Computed values

At the r²SCAN+rVV10 level, the etch step (*O)2SiF2 + HF(g) + H2O(g) → (*O)SiF3 + *OH + H2O(g) (HF breaking the Si-O back bond, with H2O as the proton's relay; once the site has reacted with 1 HF) on low-cristobalite SiO<sub>2</sub>(101) with 4.9 NH<sub>2</sub> per square nanometre (1.63 nm² surface cell) (remark: not checked against measurements; a better way to the gas may need less; the surface is metastable, as it has a lower form) shows a desorption energy of the gas-phase product of 0.69 eV.